Computed values

Calculations on Mg/W co-doped zinc-blende GaN (12.5% Mg and 4.17% W, as fractions of cation sites) (stress-free, one quasi-random Ga40Mg6W2N48 cell) with DFT (LDA) (remark: the same calculation in HSE06 missed its lab check) yield a theoretical bandgap (counting any defect levels) of 0.94 eV.
Calculations on wurtzite Al0.67Sc0.33N with Si on 8.33% of the cation sites and C on 8.33% of the anion sites (stress-free, one quasi-random Al28Sc16Si4C4N44 cell, uniform polarization reversal through the layered hexagonal structure) with HSE06 on r²SCAN+rVV10 geometries yield a theoretical bandgap (at the transition state) of 2.40 eV.
Calculations on tetragonal P42/nmc ZrO₂ with Lu substituting 6.25% of the cation sites and charge-compensating vacancies on 1.56% of the O sites (clamped to the polar phase's (111) plane at +2% biaxial strain, in its own lowest orientation, one quasi-random Zr30Lu2O63 cell) with HSE06 on r²SCAN+rVV10 geometries (remark: not checked against measurements) yield a theoretical bandgap (counting any defect levels) of 5.61 eV.
Calculations on Ga-doped polar orthorhombic ZrO₂ (Pca2₁) with Ga on 6.25% of cation sites and charge-compensating vacancies on 1.56% of O sites (clamped to the polar phase's (111) plane at +3% biaxial strain, in its own lowest orientation, one quasi-random Zr30Ga2O63 cell) with HSE06 on r²SCAN+rVV10 geometries (remark: not checked against measurements; the best-oriented polar phase is strongly distorted) yield a theoretical bandgap (counting any defect levels) of 5.12 eV.
Calculations on Sr-doped polar orthorhombic Hf₀.₅Zr₀.₅O₂ (Pca2₁) with Sr on 3.12% of cation sites and charge-compensating vacancies on 1.56% of O sites ((001) film at -1% biaxial strain, one quasi-random Zr16Hf15SrO63 cell, uniform polarization reversal with the polar and spacer layers swapping roles) with HSE06 on r²SCAN+rVV10 geometries yield a theoretical bandgap (at the transition state) of 5.40 eV.
With HSE06 on r²SCAN+rVV10 geometries, we obtain for La- and H-doped o-HfO₂ (Pca2₁), La on 3.12% of cation sites and H on 1.56% of anion sites (stress-free, one quasi-random Hf31LaO63H cell, uniform polarization reversal with oxygen crossing the cation planes, through Pbcm) a theoretical bandgap (at the transition state) of 5.77 eV.
Calculations on AlN, layered hexagonal, buckling suppressed by constraint, Hf dopant on 6.25% and compensating V_cation on 2.08% of cation sites (clamped to the wurtzite phase's (0001) plane at -1% biaxial strain, one quasi-random Al44Hf3N48 cell) with HSE06 on r²SCAN+rVV10 geometries (remark: this method missed its lab check) yield a theoretical bandgap (counting any defect levels) of 3.91 eV.
Calculations on layered hexagonal (held flat) ZnO with Na on 16.7% of the cation sites and Y on 16.7% of the cation sites (stress-free, one quasi-random Zn32Na8Y8O48 cell) with HSE06 on r²SCAN+rVV10 geometries (remark: this method missed its lab check) yield a theoretical bandgap (counting any defect levels) of 2.93 eV.
Calculations on anatase TiO₂ co-doped with 1 In substituting for Ti and 1 interstitial H per 16 formula units (lowest arrangement found, stress-free, space group Pm) with HSE06 on r²SCAN+rVV10 geometries (remark: not checked against measurements) yield a theoretical bandgap of 3.70 eV.
With HSE06 on r²SCAN+rVV10 geometries, we obtain for Mg,Ta-codoped polar orthorhombic HfO₂ (Pca2₁) with 6.25% Mg and 12.5% Ta on the cation sites (stress-free, one quasi-random Hf26Ta4Mg2O64 cell, uniform polarization reversal with oxygen crossing the cation planes, through Pbcm) a theoretical bandgap (at the transition state) of 4.62 eV.
Calculations on a ZrSSe (S-Zr-Se from the bottom) on ZrS₂ bilayer in AbC AbC stacking (sites lettered from the bottom, anions in capitals, strained to a common lattice) with r²SCAN+rVV10 (remark: not checked against measurements) yield a theoretical bandgap of 0.88 eV.
Calculations on antipolar orthorhombic (Pbca) Hf₀.₅Zr₀.₅O₂ doped with 6.25 cat.% K, charge-compensated by oxygen vacancies on 4.69% of the O sites (stress-free, one quasi-random Hf15Zr15K2O61 cell) with HSE06 on r²SCAN+rVV10 geometries (remark: not checked against measurements) yield a theoretical bandgap (counting any defect levels) of 5.18 eV.
With HSE06 on r²SCAN+rVV10 geometries, we obtain for (Ca, Nb) co-doped layered hexagonal GaN with 25% Ca and 12.5% Nb on the cation sites, layers held flat (stress-free, one quasi-random Ga30Ca12Nb6N48 cell) (remark: this method missed its lab check) a theoretical bandgap (counting any defect levels) of 2.07 eV.
Calculations on antipolar orthorhombic (Pbca) Hf₀.₅Zr₀.₅O₂ doped with 3.12 cat.% Be, charge-compensated by oxygen vacancies on 1.56% of the O sites (clamped to the polar phase's (111) plane at -2% biaxial strain, in its own lowest orientation, one quasi-random Zr16Hf15BeO63 cell) with DFT (LDA) (remark: not checked against measurements) yield a theoretical bandgap (counting any defect levels) of 3.82 eV.
Calculations on La-doped polar orthorhombic HfO₂ (Pca2₁) with La on 6.25% of cation sites and charge-compensating vacancies on 1.56% of O sites (clamped to the polar phase's (111) plane at +1% biaxial strain, in its own lowest orientation, one quasi-random Hf30La2O63 cell) with HSE06 on r²SCAN+rVV10 geometries (remark: not checked against measurements) yield a theoretical bandgap (counting any defect levels) of 5.07 eV.
Calculations on anatase TiO2 with 1 Lu for Ti and 1 Ta for Ti in 16 formula units (lowest arrangement found, stress-free, space group Pm) with DFT (LDA) (remark: not checked against measurements; 4f levels left out) yield a theoretical bandgap of 2.12 eV.
With HSE06 on r²SCAN+rVV10 geometries, we obtain for Y-doped polar orthorhombic HfO₂ (Pca2₁) with Y on 6.25% of cation sites and charge-compensating vacancies on 1.56% of O sites ((111) film at -2% biaxial strain, one quasi-random Hf30Y2O63 cell, lowest unconstrained path found for polarization reversal in 32 formula units) a theoretical bandgap (at the transition state) of 4.77 eV.
Calculations on rutile TiO₂ with 3 Ti replaced by Sb and 1 by Li in a supercell of 16 formula units (lowest arrangement found, stress-free, space group C2) with HSE06 on r²SCAN+rVV10 geometries (remark: not checked against measurements; the rutile cell can't hold a distortion that may lower it) yield a theoretical bandgap of 3.51 eV.
With HSE06 on r²SCAN+rVV10 geometries, we obtain for ZrO₂ (Pca2₁) (clamped to the polar phase's (011) plane at -3% biaxial strain, in its own lowest orientation) (remark: not checked against measurements) a theoretical bandgap of 5.56 eV.
Calculations on polar orthorhombic (Pca21) Hf0.75Zr0.25O2 with Gd on 6.25% of the cation sites and compensating vacancies on 1.56% of the O sites (stress-free, one quasi-random Hf23Zr7Gd2O63 cell, lowest unconstrained path found for polarization reversal in 32 formula units) with HSE06 on r²SCAN+rVV10 geometries (remark: 4f levels left out) yield a theoretical bandgap (at the transition state) of 5.06 eV.
Calculations on Sr/Ti co-doped zinc-blende GaN (25% Sr and 25% Ti, as fractions of cation sites) (stress-free, one quasi-random Ga24Sr12Ti12N48 cell) with DFT (r2SCAN) (remark: the same calculation in HSE06 missed its lab check) yield a theoretical bandgap (counting any defect levels) of 1.04 eV.
Calculations on polar orthorhombic (Pca21) HfO2 with Mg on 3.12% of the cation sites and Ta on 6.25% of the cation sites (stress-free, one quasi-random Hf29Ta2MgO64 cell, lowest unconstrained path found for polarization reversal in 32 formula units) with HSE06 on r²SCAN+rVV10 geometries yield a theoretical bandgap (at the transition state) of 5.41 eV.
With HSE06 on r²SCAN+rVV10 geometries, we obtain for a (101) superlattice of rutile TiO2 and SnO2 (1 and 3 cation planes in turn, stress-free, space group Pc) (remark: not checked against measurements) a theoretical bandgap of 3.48 eV.
Calculations on BaZrO₃ (perovskite, 8 f.u. cell, 1 Cd in place of Ba) (stress-free, space group Pm) with DD-PBE0 on r²SCAN+rVV10 geometries (remark: not checked against measurements) yield a theoretical bandgap of 4.94 eV.
Calculations on a (110) superlattice of perovskite SrTiO3 and SrZrO3 (2 and 2 cation planes in turn, stress-free, space group Pc) with DFT (PBEsol) (remark: not checked against measurements) yield a theoretical bandgap of 2.68 eV.
Calculations on Zn/Ge co-doped zinc-blende GaN (25% Zn and 25% Ge, as fractions of cation sites) (stress-free, one quasi-random Ga24Zn12Ge12N48 cell) with HSE06 on r²SCAN+rVV10 geometries (remark: this method missed its lab check) yield a theoretical bandgap (counting any defect levels) of 2.00 eV.
With hybrid DFT (HSE06), we obtain for Ca/Mo co-doped tetragonal ZrO₂ (P42/nmc) with 6.25% Ca and 6.25% Mo on the cation sites (stress-free, one quasi-random Zr28Ca2Mo2O64 cell) (remark: not checked against measurements; the tetragonal cell is distorted, and is tetragonal only on average) a theoretical bandgap (counting any defect levels) of 3.83 eV.
With DFT (r2SCAN), we obtain for Sr-doped polar orthorhombic Hf₀.₅Zr₀.₅O₂ (Pca2₁) with Sr on 6.25% of cation sites and charge-compensating vacancies on 3.12% of O sites ((111) film at 0% biaxial strain, one quasi-random Hf15Zr15Sr2O62 cell) (remark: not checked against measurements) a theoretical bandgap (counting any defect levels) of 4.06 eV.
Calculations on Pr-doped polar orthorhombic Hf₀.₅Zr₀.₅O₂ (Pca2₁) with Pr on 6.25% of cation sites and charge-compensating vacancies on 1.56% of O sites (stress-free, one quasi-random Hf15Zr15Pr2O63 cell) with hybrid DFT (HSE06) (remark: not checked against measurements; 4f levels left out) yield a theoretical bandgap (counting any defect levels) of 4.98 eV.
Calculations on a bilayer of GaSe-type Ga2SeTe (Se-Ga-Ga-Te from the bottom) on ZrSe2 in AbC BccB stacking (sites lettered from the bottom, anions in capitals, strained to a common lattice) with optB86b-vdW (remark: not checked against measurements; rough, as the gap is nearly or fully closed) yield a theoretical bandgap of 0.04 eV.